formula & case & method & remark & result \\
\hline
dried a-SiO$_{2}$ with strained, exposed Si atoms and 1.4 free OH groups per nm² & C atom (bonded to H, 2 C and Mo; one of 12 alike) of intact adsorbed Mo(C6H6)2, at a coverage of 0.69/nm² & HSE06 ΔSCF on r2SCAN+rVV10 geometries & its lab check passed, but had no case like this; one small patch, and a learned potential made the glass; the surface is metastable, as it has a lower form & BE(C 1s) relative to E$_{vac}$ of the surface prior to adsorption (single-line experimental calibration) 291.22 eV \\
bare CoSi2(111), ending in a Si-Co-Si trilayer & C atom (bonded to 3 H and N; one of 2 alike) of intact adsorbed SiH3(NMe2), coverage 0.91 per nm² & r2SCAN ΔSCF on r2SCAN+rVV10 geometries & its lab check passed, but had no case like this; at best metastable, as a reacted form is lower & C 1s binding energy (referenced to the Fermi level, calibrated to one measured line) 285.77 eV \\